First-principles data

compound	symmetry	system	expt.	method	remark	result
Th8Tc3Te4S	R-3m	neutral Tc vacancy, Tc-rich	-	r²SCAN+rVV10	-	unrelaxed formation energy E_f 1.24 eV; change in total magnetic moment 0.0 μ_B
TiFeRhAl	F-43m, cubic	H_i center	-	r²SCAN with HSE06 band edges	-	transition level ε(+/0) measured from the VBM 1.29 eV; transition level ε(+/0) measured down from the CBM 0.00 eV
yttrium oxide fluoride (YOF)	R-3m, rhombohedral	interstitial Ta (Ta_i) diffusion, rhombohedral, q = +2, unpaired electrons: 1	-	HSE06	In r2SCAN the search met a form with two or more host atoms on other elements' sites, 2.2 eV under the path's top	migration barrier in the (0 0 1) plane 4.07 eV
BaSbO2Cl	Cmcm, orthorhombic	K_Ba center, at the allowed chemical potentials that minimize its formation energy	-	r²SCAN with HSE06 band edges	further charges may be stable	E_f(q = 0, E_F = E_VBM) 1.06 eV; E_f(q = -1, E_F = E_VBM) 1.92 eV
Sr2GaTaO6	I4/m	Li on Sr's site	-	DD-RSH-CAM	further charges may be stable	transition level ε(+/-) measured from the VBM 1.57 eV; transition level ε(+/-) measured down from the CBM 5.41 eV
indium(II) sulfide (InS)	Pnnm, orthorhombic	Br_S center	-	HSE06	-	transition level ε(+/0) measured from the VBM 2.17 eV; transition level ε(+/0) measured down from the CBM 0.03 eV
stibnite-type bismuth trisulfide	-	-	formation enthalpy = -143.1 kJ/mol (orthorhombic, 298 K)	r²SCAN+rVV10	-	E_form -0.5 eV per atom
(110)-oriented stannite copper cadmium germanium selenide surface	I-42m, tetragonal	CdGeSe2 termination above Se	-	r2SCAN	-	work function 5.3 eV
BaNb5O8	P4/m, tetragonal	-	-	r2SCAN	-	volume per atom 13 Å3/atom
Ca0.767Sc0.233Ge	Cmcm, orthorhombic	randomly mixed alloy	-	r2SCAN	-	volume per atom 23 Å3/atom
RhGeTe3	R-3, rhombohedral	-	-	r²SCAN+rVV10	-	E_form -0.3 eV per atom
(100)-oriented Ti3V2O9 surface	C2/c, monoclinic	O termination above Ti, from the bulk band edges	-	r²SCAN+U	-	ionisation energy 5.9 eV